Calculated properties

We ran PBEsol on CdRa2SeO6 (Fm-3m, No. 225) (cell parameters taken from Ra2ZnSeO6) (remark: without LO-TO splitting) and found that its highest phonon wavenumber at q = 0 (without LO–TO splitting) is 684 cm⁻¹.